Calculations on Al2 Mg25 O28 (10-14) in R-3m with r2SCAN yield an ionization potential of 4.62 eV.

With r2SCAN, we obtain for Ag1 Au6 O14 Sc7 (-3122) in P-1 an ionization potential of 5.13 eV.

With r2SCAN, we obtain for B1 Be2 N4 P1 (010) in Pc an ionization potential of 6.65 eV.

With r2SCAN+rVV10, we obtain for the (0001) surface of NaLiSc2Te4 in R-3m an ionization potential of 3.89 eV.